Calculated properties

Calculations on the band of the O-H stretch of hydrogen-bonded OH bonded to Hf and Si (one mode per cell) at the reacting site after the step O-HfCl3* + H2O2 → O-HfCl2(OOH)* + HCl (earlier: HfCl4 binds at O-H and loses Cl as HCl) on α-cristobalite SiO2(101) with 4.9 single silanols per nm² (1.6 nm² cell) with HSE06-D3(BJ) (remark: such values missed their lab check in r2SCAN+rVV10; the product may have lower forms) yield a harmonic wavenumber of 3622 cm-1.
Calculations on a C atom (bonded to H and 2 C, and to Ir of the surface) of intact adsorbed (1,3-cyclohexadiene)(methylcyclopentadienyl)iridium on Ir(111) surface with a 1/4 ML (2×2) oxygen overlayer in fcc hollow sites (coverage 0.98 per nm²) with r2SCAN ΔSCF on r2SCAN+rVV10 geometries (remark: its lab check passed, but had no case like this; partly dissociated, with a bond stretched by over 18%; a bond of the surface opens) yield a core-level C 1s binding energy (from the Fermi level, calibrated to one measured line) of 283.24 eV.
With HSE06 hybrid DFT, we obtain for Ba on B's site in cubic BAs (F-43m) (with the pure elements as reservoirs) (remark: not converged with the cell's size; not checked against measurements) a formation energy with Fermi level at valence band top (charge +1) of 6.89 eV.
With r2SCAN on r2SCAN+rVV10 geometries, we obtain for a free-standing (111) film of 5 cation layers cut from rhombohedral (R3) HfO2 (indexed on a 5.1 × 5.1 × 5.1 Å cell, with 1 HF taken up on each face per 44 Å² cell, faces named by its polarization as cut) (remark: not checked against measurements; the film left that phase as it relaxed, and what it became depends on the search) an excess energy per surface area (mean of both faces, relative to the crystal and free HF at 0 K) of 0.220 J/m² and an energy relative to the bulk monoclinic (P21/c) phase and free HF at 0 K of 264.0 meV per cation.
With RPBE, we obtain for an individual F atom on the (100) surface of Ag (remark: the same calculation in r2SCAN+rVV10 missed its lab check on barriers) a hopping diffusion barrier in the easiest direction of 0.070 eV.
With rev-vdW-DF2, we obtain for the reaction Si2H6* → 2 SiH3* on Si-terminated tetragonal MoSi2(112) precovered with 2.4 (CH3)3CN per nm² (1.65 nm² cell) a Si-Si distance in the transition state (breaking bond) of 2.69 Å, a magnitude of the transition state's imaginary frequency (rigid slab) of 100 cm-1, a net Bader charge on the adsorbate in the transition state of -0.23 e and a zero-point correction to the forward barrier of -0.02 eV.
Calculations on a Ga atom (bonded to 4 O; 2.68 Å from the defect) at interstitial H (charge -1; as a hydroxyl; nearest metals Zn at 2.3 Å, Zn at 2.4 Å, In at 2.6 Å, Ga at 2.6 Å and Ga at 2.7 Å) in a-InGaZnO (In:Ga:Zn = 2:3:1) with r2SCAN meta-GGA (remark: such values missed their lab check; a learned potential made the glass; metals trap two of the electrons, and in HSE06 such forms are almost never as stable as charge +1; includes a lasting rearrangement of the glass) yield a quadrupole coupling C_Q of ⁷¹Ga of 8.5 MHz and a field-gradient asymmetry η of 0.87.
Calculations on t-phase ZrO2 (space group P42/nmc) (clamped to the polar phase's (011) plane at 0% biaxial strain, in its own lowest orientation) with DFT (PBEsol) (remark: the same calculation in r2SCAN+rVV10 missed its lab check) yield an energy relative to the polar Pca21 film of 32.7 meV per formula unit.
With DD-PBE0 on HSE06 geometries, we obtain for Ga at the In position neighboring C at the O position in cubic In2O3 (charge +3, spin 1/2, on the In site with 6 O at a mean 2.19 Å, about C1 symmetry, nucleus: In with 5 O at 2.09 to 2.31 Å, 3.4 Å from the atom with the most spin) (remark: probably depends on the cell's size) a quadrupole coupling eQVzz/h of ¹¹⁵In of 224 MHz and a net spin on the atom (in its Voronoi cell) of 0.011 electrons.
Calculations on Li at the Al position neighboring Ca at the Al position in AlN (charge 0, spin 1/2, about C1 symmetry, nucleus: Al with 4 N at 1.84 to 1.96 Å, 2.79 Å from the atom with the most spin) with r2SCAN on HSE06 geometries (remark: the isotropic part lacks core polarization) yield an isotropic ²⁷Al hyperfine coupling a of -7.34 MHz and an axial ²⁷Al hyperfine coupling b (A∥ = a + 2b) of 1.87 MHz.
Calculations on Si-site N at a perfect (undissociated) screw dislocation in cubic Si (Fd-3m) (Burgers vector 1/2⟨110⟩, line along ⟨110⟩, core structure: glide set, reconstructed with a double period, one defect per 15.4 Å of line) with r2SCAN meta-GGA (remark: this method missed its lab check; the clean core has a lower form, which was corrected for) yield a binding energy to the dislocation (positive if they attract, charge 0) of 1.54 eV and a binding energy to the dislocation (positive if they attract, charge +1) of 1.44 eV.
Calculations on Ge-substituted diamond (Fd-3m, Ge/(Ge+C) = 0.781%, Ge content 1.4×10²¹ cm⁻³) (periodic array of neutral dopants, at the undoped r2SCAN lattice, no spin-orbit coupling) with LAK on r2SCAN geometries (remark: the same calculation in HSE06 missed its lab check) yield a theoretical change in the band gap on doping (between the host-like band edges) of -0.148 eV.
With harmonic transition-state theory on RPBE//rev-vdW-DF2, we obtain for the reaction MoO2I2* + H* → MoO2I* + HI* on Mo(111) (remark: a bond is so stretched that an adsorbate may be little more than its pieces; no saddle, and the path may rise further) a log10 of the forward rate constant in s⁻¹ (200 °C, per site at unit coverages) of -10.2, a log10 of the forward rate constant in s⁻¹ (300 °C, per site at unit coverages) of -6.0 and a log10 of the forward rate constant in s⁻¹ (400 °C, per site at unit coverages) of -3.0.
With RPBE//rev-vdW-DF2, we obtain for SiH3SiH2 adsorbed on Co/Si-terminated CoSi(100) precovered with 1.3 iPr-amd per nm² (1.56 nm² cell, iPr-amd: N,N'-diisopropylacetamidinate) (remark: the same calculation in rev-vdW-DF2 missed its lab check on clean surfaces; the clean surface's cell may differ in width) a change in adsorption energy from the clean surface (positive if weaker) of 0.38 eV.
Calculations on a C atom (bonded to 2 F and C) of intact adsorbed hexafluorobutadiene on bare β-Si3N4 (0001) surface (coverage 0.67 per nm²) with r2SCAN ΔSCF on r2SCAN+rVV10 geometries (remark: not checked against measurements; the surface is metastable, as it has a lower form; at best metastable, as a reacted form is lower; less sure, as electrons probably drifted into a level that the hole pulls down) yield a core-level C 1s binding-energy shift (relative to C bonded to 2 F and C in gaseous C4F6) of 0.38 eV and a final-state (screening) part of the C 1s shift (relative to C bonded to 2 F and C in gaseous C4F6) of -1.12 eV.
Calculations on an O atom (bonded to 4 In at 2.13 to 2.31 Å) in indium gallium oxide (amorphous, 3 In per 1 Ga) (defect-free, quenched sample 5) with r2SCAN meta-GGA (remark: such values missed their lab check; a learned potential made the glass) yield a quadrupole coupling C_Q of ¹⁷O of 2.04 MHz and a field-gradient asymmetry η of 0.81.
With DFT (PBEsol), we obtain for antipolar orthorhombic ZrO2 (Pbca) with 6.25 cat.% La, 6.25 cat.% Sc and charge-compensating oxygen vacancies (3.12% of O sites) (stress-free, one quasi-random Zr28La2Sc2O62 cell) (remark: not checked against measurements; a more distorted form of the stress-free polar phase is lower) an energy relative to the polar Pca21 phase of -2.7 meV per formula unit.
Calculations on a C atom (bonded to O and Co; C-O 1.17 Å, C-Co 1.74 Å; one of 2 alike) of intact adsorbed dicobalt hexacarbonyl tert-butylacetylene on bare, unpassivated (0001) surface of the α polymorph of Al2O3 (coverage 0.73 per nm²) with r2SCAN ΔSCF on r2SCAN+rVV10 geometries (remark: not checked against measurements; a bond of the surface opens; less sure, as electrons probably drifted into a level that the hole pulls down) yield a core-level C 1s binding-energy shift (relative to C bonded to O and Co in gaseous CCTBA, a mean over 6 such atoms) of -0.05 eV and a final-state (screening) part of the C 1s shift (relative to C bonded to O and Co in gaseous CCTBA, a mean over 6 such atoms) of -1.49 eV.
With r2SCAN on HSE06 geometries, we obtain for In on Ga's site next to a vacancy of Ga in wurtzite GaN (P63mc) (charge -2, spin 1/2, about Cs symmetry, nucleus: Ga with 4 N at 1.94 to 1.95 Å, 4.4 Å from the atom with the most spin, mean of 2 alike) (remark: rough, as it's sensitive to the k-mesh; the isotropic part lacks core polarization; in a test radical the isotropic part was over 25% off the all-electron value) an isotropic ⁶⁹Ga hyperfine coupling a of -8.04 MHz and an axial ⁶⁹Ga hyperfine coupling b (A∥ = a + 2b) of 0.91 MHz.
With r2SCAN+rVV10, we obtain for antipolar orthorhombic (Pbca) HfO2 with Al on 6.25% of the cation sites and Ta on 6.25% of the cation sites (clamped to the polar phase's (001) plane at +2% biaxial strain, in its own lowest orientation, one quasi-random Hf28Al2Ta2O64 cell) an effective coordination number of O of 3.3 and a mean bond length of O of 2.123 Å.
Calculations on wurtzite-structure AlN containing 4.17 at.% gallium and 4.17 at.% lanthanum relative to total cations (stress-free, one quasi-random Al44Ga2La2N48 cell, lowest unconstrained path found for polarization reversal in 48 formula units) with DFT (PBEsol) (remark: not checked against measurements) yield a switching barrier of 80.7 meV per formula unit.
Calculations on interstitial H near the interface of Al2SiO5 on GaN(0001) (1.8 Å into the amorphous Al2SiO5 from interface 1, the Ga face, (0001), of GaN against Al2SiO5, bonded to 1 O at charge +1, bonded to 1 Si at charge -1) with HSE06 hybrid DFT (remark: one site in one model; includes a wider rearrangement of the stack; not converged with the cell's size; its depth differs with its charge; this method missed its lab check) yield a transition level above valence band of GaN (+1/-1) of 2.87 eV, a transition level below conduction band of GaN (+1/-1) of 0.34 eV, a transition level above valence band of amorphous Al2SiO5 (+1/-1) of 3.68 eV and a transition level below conduction band of amorphous Al2SiO5 (+1/-1) of 2.04 eV.
With r2SCAN+rVV10 with HSE06 band edges, we obtain for an interstitial Pd atom in CdTe (remark: a lower state may be missing; such peaks were too low in GaN) an emission peak if radiative (electron capture at charge +1) of 1.10 eV.
Calculations on an O atom (bonded to 1 Si at 1.60 Å and 1 Hf at 1.97 Å with an angle of 128°; 2.3 Å from the defect's centre; at the SiO2/HfO2 interface nearest the channel's upper face) at an O vacancy (charge 0; 0.1 Å into the amorphous SiO2 from the SiO2/HfO2 interface nearest the channel's upper face) in a stack of HfO2 on SiO2/Si(001) with PBEsol ΔSCF on HSE06 geometries (remark: atoms' shifts narrowly missed their lab check; one small model of the interface; a final state kept from drawing electrons into an empty level) yield a core-level O 1s binding-energy shift (relative to the same atom without the defect) of -0.28 eV, an initial-state part of the O 1s shift (relative to the same atom without the defect) of 0.00 eV and a final-state (screening) part of the O 1s shift (relative to the same atom without the defect) of -0.28 eV.
With r2SCAN+rVV10 with spin–orbit coupling, we obtain for CH on Se's site in free-standing monolayer 1T-ZrSe2 (remark: a shallow level, mostly set by the cell's size; depends on the cell's size; one charge is never the lowest in HSE06 (negative U); such values missed their lab check) a transition level above valence band (0/-1) of 0.14 eV, a transition level below conduction band (0/-1) of 0.54 eV and a transition level relative to the vacuum level (0/-1) of -5.69 eV.
With r2SCAN meta-GGA, we obtain for an Zn atom inserted into amorphous SiBCN containing 8% H (charge 0, mean over cells' lowest sites) (remark: this method missed its lab check; the glass is a bond-switching model; the guest binds to a flaw of the glass in some cells) a distance from Zn to its nearest atom of 1.93 Å.
With RPBE ΔSCF on r2SCAN+rVV10 geometries, we obtain for a surface Ru atom (bonded to 9 Ru, and to Ti of the adsorbate; level with the adsorbate-free surface's top heavy atom) beside intact adsorbed TiF4 on bare Ru(0001) (coverage 0.99 per nm²) (remark: its lab check passed, but had no case like this) a core-level Ru 3d5/2 binding energy (from the Fermi level, calibrated to one measured line) of 279.53 eV and a core-level Ru 3d5/2 binding-energy shift (relative to the substrate's own line) of -0.47 eV.
Calculations on the reaction O-H* + O-SiH2I* → (O)2SiH2* + HI (later ligand exchange; following O-H* + SiH2I2 → O-SiH2I* + HI; the grafted Si is bonded to one O of the surface) on amorphous InGaZnO4 with 6.9 OH per nm² (1.16 nm² cell) with transition-state theory on rev-vdW-DF2//r2SCAN+rVV10 (remark: r2SCAN+rVV10 missed its lab check on barriers; one patch of a glass that a learned potential made; the forward barrier counts from a state in which a bond has already changed; the saddle may be that of another motion; this method's largest rise lies between other states) yield a log10 of the rate constant of crossing the barrier in s⁻¹ (from an intermediate, 100 °C) of 7.5, a log10 of the rate constant of crossing the barrier in s⁻¹ (from an intermediate, 200 °C) of 8.7, a log10 of the rate constant of crossing the barrier in s⁻¹ (from an intermediate, 300 °C) of 9.5 and a log10 of the rate constant of crossing the barrier in s⁻¹ (from an intermediate, 400 °C) of 10.0.
Calculations on substitutional S neighboring substitutional B in diamond (C) (charge 0, spin 1/2, about Cs symmetry, nucleus: C with 3 C at 1.52 to 1.54 Å and 1 B at 1.55 Å, 2.53 Å from the atom with the most spin) with HSE06 hybrid DFT yield a principal ¹³C hyperfine value (smallest in size) of 19.9 MHz, a principal ¹³C hyperfine value (middle in size) of 20.2 MHz, a principal ¹³C hyperfine value (largest in size) of 24.5 MHz and a core-polarization part of the isotropic ¹³C hyperfine coupling of -0.93 MHz.
With DFT-LDA, we obtain for a bilayer of HfSSe (S-Hf-Se from the bottom) sliding from AbC AbC to AbC BcA stacking (sites lettered from the bottom, anions in capitals) (remark: not checked against measurements; the LDA lacks long-range dispersion) an interlayer binding energy (in AbC AbC stacking) of 12.94 meV/Å².
Calculations on an O atom (bonded to 2 In and 2 Ga; 3.44 Å from the defect) at an O vacancy (charge 0; the missing O was bonded to 2 In, 1 Ga and 1 Zn; nearest metals Zn at 1.5 Å, Ga at 1.7 Å, In at 2.2 Å, In at 2.7 Å and In at 3.2 Å) in amorphous In-Ga-Zn oxide (In:Ga:Zn = 3:2:1) with HSE06 on r2SCAN geometries (remark: such values missed their lab check; a learned potential made the glass) yield a quadrupole coupling C_Q of ¹⁷O of 3.35 MHz.
Calculations on a recoiling In atom in InGaAs2 (CuAu-ordered zinc blende structure, bonded to 4 As, 144-atom cell at 0 K, kicked about 3° off [001], 50° from pointing at a bonded neighbour, on a line that passes 2.0 Å from the As atom 1.7 Å ahead) with r2SCAN molecular dynamics yield a farthest excursion of the struck atom (after a recoil of 6.91 eV) of 2.74 Å, a farthest excursion of the struck atom (after a recoil of 8.29 eV) of 3.06 Å, a farthest excursion of the struck atom (after a recoil of 9.95 eV) of 3.34 Å, a farthest excursion of the struck atom (after a recoil of 11.9 eV) of 3.60 Å, a farthest excursion of the struck atom (after a recoil of 14.3 eV) of 3.84 Å and a farthest excursion of the struck atom (after a recoil of 17.2 eV) of 4.50 Å.